First-principles data

[r²SCAN] diamond cubic Si (space group Fd-3m), B on Si's site next to interstitial Na, charge 0, C3v symmetry: shortest B–Si bond length at the defect (64-site supercell, single k-point) = 2.071 Å, defect bond length d_Na-B from a single-k-point calculation in the 64-site supercell = 2.356 Å, total spin magnetic moment = 0 μB